## monoclinic CuS₂O₅ in No. 15
r²SCAN+rVV10 results
unsigned quadrupole coupling constant (QCC) of S: 37.0 MHz
highest NQR transition frequency for S: 19.1 MHz

## orthorhombic Al₂GeO₄ in No. 40
DFT (r2SCAN) results
unsigned quadrupole coupling constant (QCC) of Ge: 84.0 MHz
highest NQR transition frequency for Ge: 14.0 MHz

## rhombohedral Ta₃V₃Rh₂ in No. 155
DFT (r2SCAN) results
unsigned quadrupole coupling constant (QCC) of V: 0.659 MHz
highest NQR transition frequency for V: 0.139 MHz
V_zz(Rh): 0.08 ×10²¹ V/m²
Rh-site field-gradient asymmetry parameter: 0.00

## NiPdAs in P4/nmm
DFT (r2SCAN) results
unsigned quadrupole coupling constant (QCC) of As: 36.3 MHz
highest NQR transition frequency for As: 18.2 MHz